First-principles data

1. alpha-Al₂O₃ in R-3c, H interstitial adjacent to a H interstitial (Hᵢ–Hᵢ), charge +2, atom: Al with 6 O at 1.80 to 2.02 Å, part of the defect: r2SCAN ΔSCF (remark: such values missed their lab check, which had only other elements) Al 2p XPS chemical shift relative to the defect-free host 1.03 eV, initial-state component of the aluminum 2p XPS chemical shift, referenced to the defect-free host 1.10 eV, ΔEB(Al 2p) due to final-state effects (vs. the pristine host) -0.07 eV